Crystal & Symmetry & Theory & Remark & Formation enthalpy [eV atom⁻¹] \\
\hline
orthorhombic PS2Sc4Te & Imma, No. 74 & PET-MAD-S 1.6 (machine-learned potential) & - & -1.73 \\
monoclinic AuCo3Cu3Sc2 & Cm, No. 8 & BEEF-vdW & doubtful: it includes the strain energy of another functional's geometry & -0.27 \\